With HSE06, we obtain for an O vacancy with added F near the interface of HfO2 on GaN(0001) (0.8 Å into the amorphous HfO2 from interface 1, the Ga face, (0001), of GaN against HfO2) (remark: one site in one model; includes a wider rearrangement of the stack; not checked against measurements) a binding energy of F relative to an interstitial F 4.2 Å into the amorphous HfO2, EF at the conduction-band minimum of GaN (positive = bound) of 0.34 eV.